Calculated properties

At the PBE+D3(BJ) level, Hf1 S4 Ti1 in P2/m, no. 10 shows a volume of 19.8 Å³/atom.

According to DFT-PBEsol, Pb2 Pd1 in I4/mcm, no. 140 (0.5 GPa) has a lattice constant a of 6.863 Å, a lattice constant c of 5.805 Å, a density of 12.65 g/cm³, a mean distance to the nearest neighbour of 2.936 Å, a shortest distance from Pd to its first shell of neighbours of 2.902 Å and a longest distance from Pd to its first shell of neighbours of 2.952 Å. As measured, Pb2 Pd1 (CuAl2 type, I4/mcm) at ambient pressure has a = 6.849, c = 5.833 Å (X-ray diffraction).

According to DFT-r2SCAN, Ba2 Hf1 O6 Ti1 in P4/mmm, no. 123 (8 GPa) has a hole mass (harmonic mean over directions) of 1.235 m_e.

At the rSCAN level, Al3 Ga3 In1 N7 in Cm, no. 8 shows a computed band gap of 2.25 eV.

At the PET-OMat-S (machine-learned potential) level, Ti2SnO6 in C2 (-1% biaxial strain in the (001) plane) shows a volume of 19.6 Å³/atom.

At the PET-OMat-S (machine-learned potential) level, spinel Ni3S4 shows a formation energy of -0.39 eV/atom. Experiment gives it a formation enthalpy of -301.2 kJ/mol, or -0.446 eV/atom (298 K).

According to SevenNet-l3i5 (machine-learned potential), a sheet of MnNiP2S6 (+2% uniaxial strain along a shortest lattice vector, other dimensions held) has an energy relative to the unstrained cell of 1.944 meV/atom and a uniaxial stress, positive in tension of 1.001 N/m.

At the r2SCAN+D3(BJ)-ATM level, Al1 As2 Ga2 P1 in P3m1, no. 156 (under biaxial strain of +1% in the (0001) plane) shows an energy relative to the unstrained cell of 2.460 meV/atom and a mean in-plane stress, positive in tension of 1.788 GPa.

According to PBE0@PBE, hexagonal BaI2 has a computed smallest direct gap of 4.587 eV.

According to DFT-r2SCAN, RbCuO in I4/mmm (started as I-4m2) has a formation energy of -1.08 eV/atom.

At the DFT-r2SCAN level, Co1 Si1 V1 in F-43m, no. 216 (under biaxial strain of +1% in the (001) plane) shows a lowest optical phonon at the zone centre (negative if imaginary) of 295.3 cm⁻¹.

At the DFT-r2SCAN level, C2 Hf1 Zr1 in R-3m, no. 166 (in the ZrTaC2 lattice) (remark: without LO-TO splitting) shows a highest zone-center phonon of 737 cm-1.

At the LAK level, Ag1 Zr2 in I4/mmm, no. 139 (1.5 GPa) shows a density of states within about 0.2 eV of the Fermi level of 0.528 states/eV per atom and a mean Fermi velocity of 4.530 10⁵ m/s.

According to DFT-PBEsol, Cl12 K4 Sc1 Ta1 in R-3m, no. 166 has a computed band gap of 1.59 eV.

At the DFT-PBE level, As4 Ba3 Cd2 in C2/m, no. 12 (-2.4% uniaxial deformation along [010]) shows an energy relative to the unstrained cell of 3.323 meV/atom and a uniaxial stress, positive in tension of -1.405 GPa.

According to DFT (LDA), Ge2 S5 Sb1 Sc1 in P3m1, no. 156 has a volume of 20.0 Å³/atom.

At the GFN1-xTB (tight binding) level, alpha-Si3N4 (under biaxial strain of -1% in the (0001) plane) shows an electron effective mass of 0.94 m_e. When Si3N4 (amorphous) is measured, the electron mass is 0.5 m_e (film, approximate value).

At the DFT-PBEsol level, Mo1 O8 Ta1 V1 in Cm, no. 8 (under biaxial strain of -0.75% in the (010) plane) shows a volume of 13.1 Å³/atom.

At the DFT-PBE level, PX-phase PbTiO3 (under biaxial strain of +2.25% in the (001) plane, other dimensions fixed) shows an energy relative to the unstrained cell of 4.825 meV/atom and a mean in-plane stress, positive in tension of 2.125 GPa.

According to DFT-PBE, Hf1 O6 Sr2 Ti1 in Pmm2, no. 25 has a volume of 13.4 Å³/atom.

According to MACE-MPA-0+D3(BJ) (machine-learned potential), S1 Se2 Te1 W2 in Cm, no. 8 (sheared by +3.6% between the [001] and [010] axes) has an energy relative to the unstrained cell of 5.773 meV/atom and a shear stress of 2.428 GPa.

According to rev-vdW-DF2, O2 Sn1 Zn1 in P4mm, no. 99 has a volume of 17.2 Å³/atom.

At the DFT-PBEsol level, cubic perovskite KMnF3 in Pm-3m, no. 221 shows a largest spin moment on one atom of 4.468 μB. In the lab, KMnF3 (Pm-3m) shows an ordered moment of 5 μB (perovskite, for Mn).

According to DFT-r2SCAN, Co3 Pd1 in P-6m2, no. 187 (remark: doubtful: it includes the strain energy of another functional's geometry) has a formation energy of 0.06 eV/atom.